Ti2V3Ni in R-3m
functional: r2SCAN+rVV10
formation energy per atom: -0.13 eV per atom

Sr2CuN2 in I4/mmm
functional: PBEsol
frequency of the lowest Γ-point optical mode (negative values denote imaginary frequencies): 108.7 cm-1
ab-plane electron-phonon resistivity at room temperature: 28.23 μΩ cm
e-ph resistivity at room temperature (I ∥ c): 77.07 μΩ cm
λ_ep: 0.225
300 K electron mean free path: 6.036 nm

Rb2NaTiOF5 in I4mm
functional: PBEsol+DMFT
maximum PM-phase persistent d-shell moment: 0.021 μ_B
largest instantaneous d-shell magnetic moment: 1.105 μ_B

BaAlZn2 in Fm-3m
functional: optB88-vdW
remark: doubtful
average DOS within approximately ±0.2 eV of the Fermi level: 0.352 states/eV per atom

CaMgAu2Si in I-4m2
functional: PBEsol
ρλ along the c-axis: 12.20 10⁻¹⁶ Ω m²

Sn2CuIn in P4/mmm
functional: MACE-MPA-0 (machine-learned potential)
elastic stiffness coefficient c44: 8.29 GPa
Poisson's ratio (Hill): 0.448

TiHfCu2Ge4 in P4mm
functional: PET-OMat-S (machine-learned potential)
formation energy per atom: -0.37 eV per atom

BeCdHgZnS4 in Pm
functional: PBEsol
electron band mass: 0.16 m₀

Ga2Se2Te in I41md, under uniaxial strain of -3% in the [001] direction
functional: LDA
remark: doubtful: the result may owe much to the strain of another method's geometry
calculated minimum direct band gap: 1.629 eV

LiSbF6 in Fm-3m
functional: mTASK
electron band mass: 1.98 m₀

Mn3AsTe4 in I-42m
functional: PBEsol
remark: not the ground state
frequency of the lowest Γ-point optical mode (negative values denote imaginary frequencies): -46.14 cm-1

CoPd2In2 in P3m1
functional: r2SCAN
remark: doubtful
compression modulus: 108 GPa